Calculated properties

r2SCAN gives Ti solute at the Σ9(114)[1-10] STGB in fcc Ir (substituting for Ir 0.8 Å from the boundary plane, one solute atom per 1.25 nm²) (remark: this method missed its lab check) a segregation energy from substitutional solution in bulk iridium (negative when the solute is bound) of -0.09 eV.